DFT results

Within transition-state theory on r²SCAN+rVV10, bis(cyclopentadienyl)dihydridomolybdenum adsorbed on amorphous HfO2 with 6.7 OH/nm² (1.19 nm² cell) (remark: not checked against measurements; one patch of a glass that a learned potential made) is found to have a Arrhenius activation energy of molecular desorption (250 °C) of 1.24 eV, a log10 of the prefactor of molecular desorption in s⁻¹ (250 °C) of 17.5, a log10 of the rate constant of molecular desorption in s⁻¹ (150 °C) of 2.7, a log10 of the rate constant of molecular desorption in s⁻¹ (250 °C) of 5.5, a log10 of the rate constant of molecular desorption in s⁻¹ (350 °C) of 7.4 and a log10 of the rate constant of molecular desorption in s⁻¹ (450 °C) of 8.8.